{"compound": "Au4Sn2Bi3", "space_group": "C2/m", "method": "r2SCAN+D3(BJ)", "remark": "doubtful: it includes the strain energy of another functional's geometry", "enthalpy of formation [eV per atom]": 0.0}